## amorphous SiO2 with 4.1 OH per nm², etch step (*O)SiF3 + HF(g) + HF(g) → *OH + HF(g) + SiF4(g) (HF breaking the last Si-O back bond, with a second HF as the proton's relay; once the site has reacted with 2 HF), at a site where one Si atom starts bonded to F at 1.56, F at 1.57, F at 1.57, O at 1.60 Å, 1.45 nm² cell
RPBE//r²SCAN+rVV10 results
remark: r2SCAN+rVV10 missed its lab check on barriers; a better way to the gas may need less; a higher saddle may lie on the way; one patch of a glass that a learned potential made; one site of one small amorphous model; the surface is metastable, as it has a lower form
effective activation energy E_a,eff (largest uphill climb from any state to a later one, desorption included): 1.06 eV

## Si(100)-(2×1), with one H on each dimer atom, etch step (*Si)SiCl3 + HCl(g) → *SiH + SiCl4(g) (HCl breaking the last Si-Si back bond; once the site has reacted with 2 HCl), 1.18 nm² cell
RPBE//r²SCAN+rVV10 results
remark: r2SCAN+rVV10 missed its lab check on barriers; a lower path may exist; includes a rearrangement after desorption; other bonds change too
effective activation energy E_a,eff (largest uphill climb from any state to a later one, desorption included): 2.59 eV